compound; space group; functional; CIE 1976 lightness; a* value; CIELAB yellow-blue coordinate b*; CIELAB chroma C*
BaCaPt2Sn4; Amm2; DFT-r2SCAN; 73; 0.00; 0.00; 0.00
Mg8Pt2Zn; Immm; DFT-r2SCAN; 85; 0.00; -2; 2
Y4PdSe2S; P2/m; DFT-r2SCAN; 62; 3; 1; 3
Sc3RhIr2Sn3; P-62m; DFT-r2SCAN; 74; -1; -1; 2